We ran r2SCAN+rVV10 on orthorhombic ZnMn₂F₆ (space group No. 71) and found that its calculated direct gap E_g^dir is 2.76 eV. When trigonal ZrTc₂O₆ (space group No. 162) is calculated with r2SCAN, the cell volume per atom is 11.6 A^3/atom.